Calculated properties

Ga3AlP3As (Amm2), +1.2% uniaxial strain along [100]; DFT (PBE); calculated min. direct gap 1.186 eV
TiSi2O6 (C2); DFT (PBE); volume 15.4 Å³/atom
TiSnS₄, isolated sheet; r2SCAN meta-GGA; IP 6.76 eV
Mg₄SiGe (#123), -1.5% strain applied along the [100] axis; r2SCAN+D3(BJ); volume 20.7 Å³/atom
wurtzite InN (P63mc), +1.5% biaxial strain in the (0001) plane, other dimensions held; PET-OMAD-S (machine-learned potential); energy difference ΔE with respect to the unstrained lattice 6.376 meV per atom; mean in-plane normal stress in the tension-positive convention 4.282 GPa
InGa₃P₃Sb (#25), +2.4% strain along [100], no Poisson relaxation; DFT (PBE); DOS near E_F (about ±0.2 eV) 0.014 states/eV per atom; energy difference ΔE with respect to the unstrained lattice 4.550 meV per atom; uniaxial stress (+ tensile, − compressive) 2.572 GPa
AsCl₃ (arsenic trichloride) (#19); HSE06@PBE; calculated min. direct gap 5.282 eV
Sn₂SSe₃ (#156), -2.25% equibiaxial strain in (0001); DFT-LDA; calculated min. direct gap 0.728 eV
TaPF (#156); SevenNet-0 (machine-learned potential) (remark: doubtful: it includes the strain energy of another functional's geometry); heat of formation -1.17 eV/atom
Cu₃VO₄ (copper(I) vanadate) (#121), at 6 GPa; DFT (PBE); volume 11.4 Å³/atom
Ti6CP5 (P2/m); DFT (PBEsol); heat of formation -1.09 eV/atom
Sc₂O₂Te (#139); MACE-MPA-0 (machine-learned potential) (remark: without LO-TO splitting); ω_max(Γ) 529 cm^-1
SnGeS₂ (#31), shear strain of +4.5% between the [001] and [010] directions; rev-vdW-DF2; calculated band-gap energy 0.71 eV
Pt₅InP (#123); WC; DOS near E_F (about ±0.2 eV) 0.196 states/eV per atom
AlCl₃ (aluminum chloride) (#12), -1.2% equibiaxial strain in (001); PBE+D3(BJ); direction-averaged hole mass m_h (harmonic mean) 1.574 mₑ; energy difference ΔE with respect to the unstrained lattice 1.966 meV per atom; mean in-plane normal stress in the tension-positive convention -1.195 GPa
S (sulfur) (#152); PBE+D4; arithmetic mean of the Voigt and Reuss shear moduli 11.21 GPa; isotropic Young's modulus in the Voigt–Reuss–Hill (VRH) scheme 28.27 GPa; elastic stiffness c11 18.21 GPa; elastic stiffness c12 6.72 GPa; elastic stiffness c13 15.62 GPa [expt.: S (Fddd): Young's modulus 19.4 GPa; S (orthorhombic, Fddd): shear modulus 5.3 GPa (single crystal, 298 K, isotropic aggregate value)]